{"compound": "AlB2-type NbB2", "space_group": "P6/mmm", "system": "+0.8% biaxial strain in the (10-10) plane", "method": "PBEsol+SOC", "volume per atom [Å3/atom]": 9.2}
{"compound": "HfVB2", "space_group": "Amm2", "method": "GGA-PBEsol", "room-temperature resistivity [micro-ohm cm]": 15.4}
{"compound": "ZrNbSb", "space_group": "I4/mmm", "method": "PBEsol+DMFT", "long-time d-shell moment in the paramagnet (maximum over sites) [μB]": 0.106, "largest instantaneous d-shell magnetic moment [μB]": 1.699, "quasiparticle mass renormalization": 1.051}
{"compound": "K4SiGeAs4", "space_group": "I222", "method": "GGA-PBEsol", "electron effective mass [m0]": 1.08}